Computed values

N_O defect in a-In-Zn-O (In/Zn = 2/1), at an O site originally bonded to In at 2.09 Å, In at 2.22 Å, In at 2.25 Å, Zn at 2.47 Å by HSE06 (relaxed in HSE06) (remark: a learned potential made the glass; not checked against measurements, and a related check on crystals missed; one site in one model; includes a lasting rearrangement of the glass) -> effective correlation energy U -2.03 eV
the reaction Ta(C2H5)Br4* + H* → TaBr4* + C2H6* on Al-terminated Al3Ta(110) by harmonic transition-state theory on RPBE//rev-vdW-DF2 -> log10 of the backward rate constant in s⁻¹ (300 °C, per site at unit coverages) -8.0